Calculated properties

compound  space group  method  calculated direct band gap [eV]
ordered Ge<sub>0.5</sub>Si<sub>0.5</sub>O<sub>2</sub>  #65  HSE03  4.678